DFT results

crystal & symmetry & system & theory & work function [eV] \\
\hline
hexagonal Rh$_{5}$W(10$\bar{1}$0) slab & P$\bar{6}$2m & film thickness 16.3 Å & DFT-HSE06 & 4.34 \\
orthorhombic In$_{2}$Ba$_{3}$Ge$_{2}$(1 0 0) slab & Immm & film thickness 11.2 Å & DFT-PBEsol & 3.18 \\
MgSc2Co & P4/mmm & (110) surface, 6.6 Å film & DFT-PBEsol & 3.57 \\
rhombohedral BiKTe$_{2}$(10$\bar{1}$0) slab & R$\bar{3}$m & film thickness 3.9 Å & PBEsol+D3(BJ) & 4.27 \\
trigonal Zn$_{6}$IrCa$_{2}$(0001) slab & P$\bar{3}$m1 & film thickness 6.0 Å & vdW-DF-C09 & 3.61 \\
tetragonal AgYCa$_{2}$(1 1 0) slab & P4mm & film thickness 10.3 Å & DFT-PBEsol & 2.96 \\
tetragonal Cu$_{2}$PSe$_{4}$(1 0 1) slab & I$\bar{4}$2m & film thickness 14.5 Å & r2SCAN+SOC & 5.50 \\
trigonal Nb$_{2}$Ta$_{2}$CN$_{3}$(11$\bar{2}$0) slab & P$\bar{3}$m1 & film thickness 7.7 Å & TASK & 3.41 \\
hexagonal GaMn$_{4}$C$_{2}$As(11$\bar{2}$0) slab & P$\bar{6}$m2 & film thickness 7.3 Å & DFT (LDA) & 4.59 \\
SrPtZn & Pnma & (010) surface, 8.9 Å film & OFR2 & 3.08 \\
tetragonal AgAuLaGe$_{2}$(1 0 0) slab & I$\bar{4}$m2 & film thickness 8.7 Å & HISS & 3.77 \\
SrAl2H2 & P-3m1 & (11-20) surface, 11.3 Å film & vdW-DF-C09 & 3.42 \\
tetragonal CuWTa$_{2}$(1 1 0) slab & P4/mmm & film thickness 6.9 Å & r2SCAN+SOC & 4.78 \\
monoclinic WTiO$_{3}$(1 0 0) slab & C2/m & film thickness 10.4 Å & r2SCAN+D3(BJ) & 4.05 \\
intermetallic CaScTaIr2 & I-4m2, #119 & (100) slab, 4.3 Å thick film & DFT-r2SCAN & 3.33 \\
hexagonal Ga$_{3}$RuSr$_{2}$(10$\bar{1}$0) slab & P6$_{3}$/mmc & film thickness 9.9 Å & DFT-r2SCAN & 2.23 \\